Ti₃Ru₃Ni₂Al₂ (010) surface in Amm2, orthorhombic, film 4.1 angstroms in thickness
functional: WC
DOS within ~0.2 eV of E_F: 0.653 states/eV per atom

Sc2SiSe in Cmcm, (110) surface, 7.6 Å film
functional: MS0
DOS within ~0.2 eV of E_F: 0.752 states/eV per atom